Calculated properties

CCSD(T)//ωB97X-D3(BJ) predicts that the electron-induced ion-pair dissociation of gaseous BH(NH3) into NH3⁺ and BH⁻ (remark: not checked against measurements; a ground state's spin is unsure; spin-contaminated) has a thermodynamic threshold energy at 0 K of 10.56 eV. HSE06 on r²SCAN geometries gives an In atom (bonded to 5 O; 3.40 Å from the defect) at an O vacancy holding two H (charge +2; as one H on metal and a hydroxyl; the missing O was bonded to 2 Ga and 1 Zn; nearest metals Ga at 1.8 Å, Zn at 1.9 Å, Ga at 2.0 Å, Ga at 3.2 Å and Ga at 3.4 Å) in amorphous In-Ga-Zn oxide (In:Ga:Zn = 1:1:4) (remark: such values missed their lab check, which had only other elements; a learned potential made the glass; the sign means little, as η is near 1) an indium-115 quadrupolar coupling C_Q of 113 MHz. rev-vdW-DF2 predicts that the surface reaction CH(ad) → C(ad) + H(ad) on Rh(111) with coadsorbed carbon at 4.0 atoms/nm² (A = 1.01 nm²) has a C-H bond length in the transition state (breaking bond) of 1.66 angstrom, a magnitude of the imaginary frequency at the transition state in the rigid-slab approximation of 800 1/cm, a net adsorbate charge at the transition state from Bader analysis of -0.29 e and a zero-point energy contribution to the forward activation barrier of -0.14 eV. optB88-vdW//rev-vdW-DF2 gives the reaction SiCl3N(C(CH3)(NCH(CH3)2))(CH(CH3)2)* → SiCl2N(C(CH3)(NCH(CH3)2))(CH(CH3)2)* + Cl* on Si-terminated CoSi2(111) (remark: the same calculation in rev-vdW-DF2 missed its lab check; a lower, chelated state may have been missed) a forward barrier Ea,fwd, referenced to the adsorbed reactant of 1.20 eV. spin-polarized r²SCAN+rVV10 on geometries relaxed without spin predicts that a wurtzite AlN (0001) film sandwiched between short-circuited MoO2-terminated SrMoO3(001) electrodes (8 cation planes thick, cubic perovskite SrMoO3 strained to fit the film, single domain) (remark: the same calculation in HSE06 missed its lab check; an electrode reconstructed; an interface reacted; sensitive to spin) has an electron barrier Φe at the interface with negative bound polarization charge of 3.69 eV, a Φn (P pointing toward the interface) of 2.34 eV, a hole Schottky barrier height with polarization pointing away from the interface of 1.20 eV and a p-type Schottky barrier with polarisation pointing towards the interface of 2.55 eV. PBEsol gives SrTiO3 perovskite (1 Al replacing Ti, 1 H interstitial, 4-f.u. cell) (zero-stress geometry in P1, lowest-energy atomic arrangement found, axes chosen so that apc ≤ bpc ≤ cpc) (remark: not checked against measurements; omits the quantum motion that keeps real SrTiO3 non-polar; includes local shifts around the defects) a site-averaged Ti polar displacement δa of 0.058 angstrom, a mean Ti polar displacement along the b axis of 0.028 angstrom and a mean Ti polar displacement ⟨uc⟩ of 0.121 angstrom. a collision-limit estimate on ωB97M-V//PBE0-D3(BJ) gives the gas-phase reaction Ti(C5Me5)(NEtMe)3 → Ti(C5Me5)(NEtMe)2 + NEtMe (remark: not checked against measurements) an upper-bound log10 k(p→∞) at 200 °C, with k in s⁻¹ of -5.7, an upper-bound log10 k(p→∞) at 300 °C, with k in s⁻¹ of -0.9 and an upper-bound log10 k(p→∞) at 400 °C, with k in s⁻¹ of 2.3. r²SCAN+rVV10 predicts that Si-for-Ga substitution at the (10-10) 180° domain wall of wurtzite-structure GaN (IDB* boundary (zigzag), defect carrying charge +1, sheet density of one defect per 99 Å², wall translated with a flat profile) (remark: not checked against measurements; uncorrected for its images' field, which can attract the wall) has an activation energy for the domain wall to step through the defect (easier direction) of 3.813 eV, an Ea for the wall step through the defect, harder direction of 3.979 eV, a highest overall energy barrier for domain-wall motion past the defect in the easier direction of 3.813 eV and an Ea for domain-wall motion past the defect (overall, hard direction) of 3.979 eV. HSE06 on r²SCAN geometries predicts that an O atom (bonded to 2 In, 1 Ga and 1 Zn; 3.47 Å from the defect) at interstitial H (charge +1; as a hydroxyl; nearest metals Ga at 2.6 Å, In at 2.6 Å, Ga at 2.7 Å, In at 2.8 Å and In at 3.0 Å) in amorphous In-Ga-Zn oxide (In:Ga:Zn = 2:3:1) (remark: such values missed their lab check; a learned potential made the glass) has a ¹⁷O NMR quadrupolar coupling parameter C_Q of -2.68 MHz. rev-vdW-DF2 predicts that H2O adsorbed on Co(0001) has a nearest-neighbour O_ads–Co_surf distance of 2.19 angstrom and an adsorbate O–H bond length of 0.98 angstrom. r2SCAN predicts that substitutional Al on the Ni site at the Σ3 (112)[1-10] symmetric tilt grain boundary of CsCl-type NiAl (substituting on the most compressed Ni site, one antisite atom per 0.80 nm²) (remark: not checked against measurements) has a bulk-to-segregation-site energy difference for the solute, substitutional in bulk NiAl as reference (negative = exothermic segregation) of 0.15 eV. transition-state theory on optB88-vdW//r²SCAN+rVV10 gives the reaction C2H3O2* + H2O → AcOH + OH* at a full inhibitor layer of acetic acid (bound by AcOH → C2H3O2* + ½ H2; 7.6 per nm²) on bare Ru(0001) (1.57 nm² cell, gas at 10 Pa) (remark: r2SCAN+rVV10 missed its lab check on layers' densities and losses; includes a rearrangement of the surface) an Arrhenius activation energy for reaction from the adsorbed state (250 °C) of 1.11 eV and a log10 of the first-order rate constant for reaction of the adsorbed species, in s⁻¹, at 250 °C of 3.0.